Simulation summary

defect chalcopyrite Ga$_2$Te$_4$Zn was studied in HSE06, where its calculated direct band gap equals 1.99 eV and its calculated band gap with SOC equals 1.50 eV. In experiments on Ga2Te4Zn (I-4), the band gap is 1.35 eV (defect chalcopyrite, 298 K, structure assignment uncertain).

Within r2SCAN, BaSi4O9 (P-6c2) is found to have a calculated direct band gap of 5.24 eV.